crystal	theory	remark	result
amorphous hafnium zirconium lead oxide (Zr/(Hf+Zr+Pb) = 0.38, Pb/(Hf+Zr+Pb) = 0.07)	r2SCAN+rVV10	a learned potential made the glass	density 7.847 g/cm³; Young's modulus 127 GPa; mean coordination of the cations 6.36; mean bond length 2.145 Å; formation energy -3.58 eV/atom
a-Se-Sn (15 at.% Sn, balance Se)	r2SCAN+rVV10	a learned potential made the glass	density 4.492 g/cm³; Young's modulus 13.2 GPa; mean coordination 2.32; mean bond length 2.472 Å; formation energy -0.0771 eV/atom
a-AlHfZrON (14.3 at.% Al, 12.3 at.% Hf, 12 at.% Zr, 44.2 at.% O and 17.2 at.% N)	r2SCAN+rVV10	a learned potential made the glass	density 6.307 g/cm³; Young's modulus 156 GPa; mean coordination of the cations 5.44; mean bond length 2.048 Å; formation energy -2.92 eV/atom
amorphous Fe59P25Si9Ta7	r2SCAN	a learned potential made the glass	density 7.580 g/cm³; mean coordination 11.3; mean bond length 2.559 Å; formation energy -0.196 eV/atom
a-Se-As-S (40 at.% As and 15 at.% S, balance Se)	a learned potential	-	density 3.937 g/cm³; number density 33.72 atoms/nm³; mean coordination 2.405
amorphous titanium tantalum yttrium zirconium oxide (Ta/(Ti+Ta+Y+Zr) = 0.26, Y/(Ti+Ta+Y+Zr) = 0.2, Zr/(Ti+Ta+Y+Zr) = 0.18)	r2SCAN+rVV10	a learned potential made the glass	density 5.836 g/cm³; Young's modulus 130 GPa; mean coordination of the cations 6.21; mean bond length 2.077 Å; formation energy -3.43 eV/atom
amorphous In64Zn28Hf8 oxide	r2SCAN+rVV10	a learned potential made the glass	density 6.863 g/cm³; Young's modulus 110 GPa; mean coordination of the cations 5.33; mean bond length 2.118 Å; formation energy -1.91 eV/atom
a-IGTO (In:Ga:Sn = 70:17:13)	r2SCAN+rVV10	a learned potential made the glass	density 6.622 g/cm³; Young's modulus 118 GPa; mean coordination of the cations 5.55; mean bond length 2.112 Å; formation energy -1.83 eV/atom
amorphous Ta55Hf29Zr16 oxide	r2SCAN+rVV10	a learned potential made the glass	density 7.930 g/cm³; Young's modulus 115 GPa; mean coordination of the cations 6.04; mean bond length 2.037 Å; formation energy -3.31 eV/atom
amorphous Fe62Co28Y10	r2SCAN	a learned potential made the glass	density 7.393 g/cm³; mean coordination 12.4; mean bond length 2.663 Å; formation energy 0.0591 eV/atom
a-As-Se-Ge-In (32 at.% Se, 23 at.% Ge and 10 at.% In, balance As)	r2SCAN+rVV10	a learned potential made the glass	density 4.969 g/cm³; Young's modulus 30.7 GPa; mean coordination 3.16; mean bond length 2.527 Å; formation energy -0.120 eV/atom
amorphous aluminum yttrium silicon oxide (Y/(Al+Y+Si) = 0.26, Si/(Al+Y+Si) = 0.24)	r2SCAN+rVV10	a learned potential made the glass	density 3.560 g/cm³; Young's modulus 113 GPa; mean coordination of the cations 4.88; mean bond length 1.944 Å; formation energy -3.33 eV/atom